Calculated properties

## monoclinic Cd₂Zn₂SSe₃ in Pm, No. 6, neutral interstitial sulfur (Sᵢ), 32-atom simulation cell
r2SCAN results
theoretical widest gap near the Fermi level: 1.477 eV
theoretical gap between filled and empty levels: 1.477 eV